Calculated properties

formula	symmetry	case	method	cell volume per atom [Å^3/atom]
rhombohedral N2SnZn	R3m, No. 160	(0001)-plane biaxial strain: -1%	r2SCAN+rVV10	13.4